Computed values

Crystal, Symmetry, Case, Theory, Remark, Result
CdHg₅Se₆, Pm, -, DFT-PBE, -, average distance from Se to its 4 nearest neighbors 2.706 Å
In₃P₂Sb, P3m1, "tin replacing antimony, site fraction 1/4", DFT-r2SCAN, "doubtful: the moment doesn't fit the electron count, so bands are partly filled on this k-mesh", net spin magnetic moment per cell 0.666 Bohr magnetons; largest local spin magnetic moment μ_spin 0.143 Bohr magnetons
MoNi(110) surface, P4/mmm, 5.5-Å-thick slab, DFT-PBE, -, workfunction 3.95 eV
NbSe₂, P6₃/mmc, "two-dimensional (2D) nanosheet, 2L", r2SCAN+rVV10, -, mean density of states in a window of roughly ±0.2 eV centred on EF 0.870 states/eV per atom